First-principles data

| formula | space group | method | remark | magnetic moment per atom [μB per atom] |
|---|---|---|---|---|
| CoFeIn2Th4As2O10 | P-4m2 | r2SCAN | - | 0.0 |
| Sc3NbFe6Al2 | Cm | PBEsol | the magnetic order is undecided | 0.5 |